First-principles data

- MoCrN₃F₃ (Cm): MS2 density of states within about 0.2 eV of the Fermi level 0.097 states/eV per atom, spin polarisation near the Fermi level -2.31 %, largest spin moment on one atom 1.205 μB
- Mn₂Sb (P4/nmm), +2.25% shear strain between [001] and [110]: LDA (remark: not the ground state) density of states within about 0.2 eV of the Fermi level 1.127 states/eV per atom, spin polarisation near the Fermi level 5.51 %, largest spin moment on one atom 2.692 μB [measured: unstrained Mn2Sb (Cu2Sb type, P4/nmm): ordered moment = 3.87 μB (for Mn, site M(II))]
- NiPtSi₄ (R3̄m): WC density of states within about 0.2 eV of the Fermi level 0.328 states/eV per atom
- SnZrSe₃Te, two-dimensional crystal, -1.5% biaxial strain in its plane: PBEsol density of states within about 0.2 eV of the Fermi level 0.170 states/eV per atom, energy relative to the unstrained cell 4.528 meV/atom, mean in-plane stress, positive in tension -1.131 N/m
- PtCdSb3 (I4mm): rVV10 density of states within about 0.2 eV of the Fermi level 0.507 states/eV per atom
- Co₂Fe₂Mn (Fmmm), -1% biaxial strain in the (001) plane: PBEsol density of states within about 0.2 eV of the Fermi level 1.381 states/eV per atom, spin polarisation near the Fermi level -16.78 %, largest spin moment on one atom 2.309 μB
- FeLiAs (P4/nmm), +1.5% uniaxial strain along [001]: LAK density of states within about 0.2 eV of the Fermi level 0.528 states/eV per atom, spin polarisation near the Fermi level -14.89 %, largest spin moment on one atom 2.461 μB
- LiInO (P4/mmm), +3% biaxial strain in the (110) plane: PBEsol density of states within about 0.2 eV of the Fermi level 0.165 states/eV per atom, mean Fermi velocity 7.180 10⁵ m/s, mean in-plane stress, positive in tension 4.090 GPa